compound  space group  system  method  result
monoclinic O4PdRb4  #12  -  DFT (r2SCAN)  spin polarisation of the current -100 %
monoclinic B5Eu2Os3  #5  Mössbauer hyperfine parameters of 151Eu  DFT (r2SCAN)  isomer shift (IS) at the Eu site relative to EuF3 -7.2 mm/s; nuclear quadrupole coupling constant of europium -18.62 mm/s; europium electric field gradient (Vzz) -14.8 ×10²¹ V/m²; EFG asymmetry (Eu) 0.33
orthorhombic Mn2SnO4 (manganese orthostannate)  #74  -  GW (G₀W₀@HSE06)  computed band gap Eg 2.3 eV
monoclinic CaO12Sn4Sr3  #6  -  DFT (r2SCAN)  modulus of rigidity (G) 85.9 GPa; Young's modulus of elasticity 219 GPa; Poisson's ratio (μ) 0.28; ρ_calc 6.17 g/cm^3; K 163 GPa; AU 0.03
orthorhombic La2Ni2Si  #71  -  DFT (r2SCAN)  N(EF) 0.61 per eV per atom
orthorhombic Rb2SeO4 (rubidium selenate)  #62  -  DFT (r2SCAN)  avg. Bader charge (Rb) 0.89 e; avg. Bader charge (Se) 2.92 e; avg. Bader charge (O) -1.18 e
triclinic C10H9ClN4S  #2  -  r2SCAN + spin-orbit coupling  VB spin splitting 0.00 meV; k-linear spin-splitting coefficient of the valence band 0.00 eV Å; SOC-induced conduction-band spin splitting 0.00 meV; coefficient α of the linear-in-k spin splitting in the conduction band 0.00 eV Å
YCu2Ga5  Immm  -  DFT (r2SCAN)  unscreened plasma frequency 5.25 eV; Fermi velocity vF (rms) 8.66 ×10⁵ m/s; bulk resistivity × electron mean free path 16.2 ×10⁻¹⁶ Ω m²; ħω_p,min 4.40 eV; maximum plasma frequency 6.02 eV; electrical resistivity times electron mean free path (ρ·λ) for transport along the best axis 12.8 ×10⁻¹⁶ Ω m²
orthorhombic AgAu2Ca2  #71  -  DFT (r2SCAN)  real relative permittivity (n² − k²) at 633 nm -11; ε2 at 633 nm 8.3
tetragonal As2Ca4N  #139  -  DFT (r2SCAN)  N(EF) 0.43 per eV per atom
rock-salt LuS  Fm-3m  -  DFT (r2SCAN)  interband ε2 averaged over 800–2500 nm 2.3
triclinic Al6Ga12Rh  #2  -  DFT (r2SCAN)  volume per atom 18 Å^3/atom
orthorhombic CaMgSb2  #62  -  r2SCAN+rVV10  interband contribution to ε2 at 3 eV 16; interband contribution to ε2 at 5 eV 8.4
Hf2Nb2Rh  I4/mmm  -  DFT (r2SCAN)  modulus of rigidity (G) 57.2 GPa; Young's modulus of elasticity 154 GPa; Poisson's ratio (μ) 0.34; ρ_calc 11.7 g/cm^3; K 163 GPa; AU 0.03
tetragonal FLaS2Sr  #129  -  r2SCAN + spin-orbit coupling  VB spin splitting 0.00 meV; k-linear spin-splitting coefficient of the valence band 0.00 eV Å; SOC-induced conduction-band spin splitting 0.00 meV; coefficient α of the linear-in-k spin splitting in the conduction band 0.00 eV Å
orthorhombic B4Ca2Ir2Rh3  #69  -  DFT (r2SCAN)  modulus of rigidity (G) 95.9 GPa; Young's modulus of elasticity 245 GPa; Poisson's ratio (μ) 0.28; ρ_calc 8.99 g/cm^3; K 180 GPa; AU 0.32